First-principles data

| Formula | Space group | Theory | Result |
|---|---|---|---|
| Ga2GeSe2 | No. 156 | hybrid DFT (HSE06) | computed minimum direct band gap 1.15 eV; computed band gap including spin-orbit coupling 1.04 eV |
| NbTi2N4 | No. 164 | DFT (r2SCAN) | G 152 GPa; Young's modulus 388 GPa |
| SnCs2Te4 | No. 62 | DFT (PBEsol) | G 10 GPa; Young's modulus 26 GPa |
| Ta5H4S2 | No. 139 | DFT (r2SCAN) | ΔE_f -0.36 eV per atom |